Computed values

Q: What does DFT-r2SCAN give for Bi2GeO5 (Cmc21) (at 300 K)?
A: The lattice contribution to the thermal conductivity parallel to a is 1.1 W/mK, the b-direction phonon thermal conductivity k$_{ph}$ is 1.5 W/mK and the phonon thermal conductivity parallel to c is 1.9 W/mK.